First-principles data

| formula | system | method | remark | result |
|---|---|---|---|---|
| a-HfO₂ with a surface OH coverage of 6.7 per nm² | reaction O-H* + HfCp2Me2 → O-Hf(C5H5)Me2* + CpH (HfCp2Me2 = bis(cyclopentadienyl)dimethylhafnium) at a full inhibitor layer of trimethoxy(propyl)silane (bound by Si(nPr)(OMe)3 + H* → SiC5H13O2* + CH4O; 2.5 per nm²), 10 Pa gas pressure, 1.19 nm² cell | transition-state theory on HSE06-D3(BJ)//r2SCAN+rVV10 | not checked against measurements; from a constrained structure, not a true saddle; one patch of a glass that a learned potential made; other bonds change too; the final products' energy is unknown; with estimated vibrations | log10 of net reaction events per site per second at 150 °C, disregarding competing reactions -41.6; log10 of net reaction events per site per second at 250 °C, disregarding competing reactions -34.1; log10 of net reaction events per site per second at 350 °C, disregarding competing reactions -29.1 |
| amorphous Al2O3 with 7.2 OH per nm² | reaction Hf(MeCp)2Me(OMe) → Hf(MeCp)2(OMe)* + Me* (Hf(MeCp)2Me(OMe) = methoxo(methyl)bis(methylcyclopentadienyl)hafnium), 2.22 nm² cell, gas at 10 Pa | transition-state theory on ωB97M-V//r2SCAN+rVV10 | r2SCAN+rVV10 missed its lab check on sticking probabilities; includes a rearrangement of the surface; one patch of a glass that a learned potential made; other bonds change too; the product can fall back, so it assumes a further step that takes 1 s; the slab has a lower form; with estimated vibrations | log10 of net reaction events per site per second at 150 °C, disregarding competing reactions -8.3; log10 of net reaction events per site per second at 250 °C, disregarding competing reactions -10.3; log10 of net reaction events per site per second at 350 °C, disregarding competing reactions -11.7; log10 of net reaction events per site per second at 450 °C, disregarding competing reactions -12.6 |
| a-SiO₂ with a surface OH coverage of 4.1 per nm² | reaction C5H15N2OSi* + H* → C5H16N2OSi at a full inhibitor layer of tris(dimethylamino)(methyl)silane (bound by SiMe(NMe2)3 + H* → SiC5H15N2* + C2H7N; 1.4 per nm²), 1.45 nm² surface unit cell | transition-state theory on ωB97M-V//r2SCAN+rVV10 | r2SCAN+rVV10 missed its lab check on layers' densities and losses; no saddle was found; one patch of a glass that a learned potential made; the slab has a lower form; with estimated vibrations | log10 of net reaction events per site per second at 150 °C, disregarding competing reactions -38.8; log10 of net reaction events per site per second at 250 °C, disregarding competing reactions -27.6; log10 of net reaction events per site per second at 350 °C, disregarding competing reactions -20.0; log10 of net reaction events per site per second at 450 °C, disregarding competing reactions -14.5 |
| clean (0001) facet of Ru | reaction Ta(NMe2)5 → C10H29N5Ta* + H* (by C-H scission; Ta(NMe2)5 = pentakis(dimethylamido)tantalum) at a full inhibitor layer of acetic acid (bound by AcOH → C2H3O2* + ½ H2; 7.6 per nm²), less one molecule per cell,, 10 Pa gas pressure, 1.57 nm² cell | transition-state theory on optB88-vdW//r2SCAN+rVV10 | not checked against measurements; a product has no bond to the surface, and might desorb; assumes that the H is carried off; with estimated vibrations | log10 of net reaction events per site per second at 150 °C, disregarding competing reactions -19.7; log10 of net reaction events per site per second at 250 °C, disregarding competing reactions -17.2; log10 of net reaction events per site per second at 350 °C, disregarding competing reactions -15.4 |